First-principles data

- BN in F-43m, Cr on B's site, charge +1, spin 1, about Td symmetry, nucleus: Cr with 4 N at 1.77 Å, part of the defect and with the most spin: r²SCAN on HSE06 geometries (remark: transition-metal guests' couplings missed their lab check; the orbital term is left out, and may be large; in a test radical the isotropic part was over 25% off the all-electron value) chromium-53 anisotropic hyperfine coupling T (A∥ = a<sub>iso</sub> + 2T) 0.00 MHz